crystal  symmetry  theory  energy of formation [eV per atom]  experimental value
Rb4Zn2SnGe  Amm2  r2SCAN  -0.21  -
OsBi2SrO8  Cmmm, no. 65  r2SCAN  -1.45  -
niobium indium carbide  R-3m, no. 166  r2SCAN  -0.47  -
Sr3Pd2Ag3  Cmcm  r2SCAN  -0.40  -
Sc5BTe4  I4/m  r2SCAN  -1.16  -
GdRb3F6  C2, no. 5  r2SCAN  -3.50  -
SnNi6TeSe  I4mm, no. 107  r2SCAN  -0.19  -
MnGa2Br6  C2/c  r2SCAN+U+rVV10  -0.94  -
potassium ferrate  Pnma, no. 62  r2SCAN+U  -1.40  formation enthalpy -1027 kJ/mol
MnPd14Sn  P4/mmm  r2SCAN  -0.22  -
Mg3Pt2Si2  Pbcm  r2SCAN  -0.72  -
SnAlPb2S5  Cmc21, no. 36  r2SCAN  -0.75  -
GaTi2N  R3m, no. 160  r2SCAN  -1.30  -
CuC12N4H8Br2  P-1  r2SCAN+rVV10  0.04  -
Ga2Au9Sr3  Immm, no. 71  r2SCAN  -0.57  -
Pb3Zr5Se  P63/mcm, no. 193  r2SCAN  -0.68  -